DFT (r2SCAN) run on Cs4PH2I3 (Fmm2, No. 42) finished: ρ = 4.07 g/cm^3, energy relative to competing phases = 6 meV/atom, cohesive energy per atom = 2.67 eV per atom
DFT (r2SCAN) run on SrYGaTe4 (P2/c, No. 13) finished: ρ = 5.06 g/cm^3, energy relative to competing phases = 94 meV/atom, cohesive energy per atom = 3.80 eV per atom
DFT (PBEsol) run on Ta2AsTe2 (R-3m, No. 166) finished: formation energy = -0.3 eV per atom
DFT (r2SCAN) run on Sm5Co7BH9 (P4/nmm, No. 129) (remark: 4f levels left out) finished: theoretical band-gap energy = 0.0 eV
r²SCAN+rVV10 run on MgSb5 (P3m1) finished: formation energy = -0.1 eV per atom
r²SCAN+rVV10 run on LaBiSbO6 (P2_1/c, No. 14) finished: theoretical Eg (direct) = 2.18 eV
DFT (r2SCAN) run on Co2Pt3 (P-3m1) finished: incompressibility = 228 GPa
DFT (r2SCAN) run on Cs9Au7Sn2 (P-42m, No. 111) finished: ρ = 5.84 g/cm^3, energy relative to competing phases = 87 meV/atom, cohesive energy per atom = 2.31 eV per atom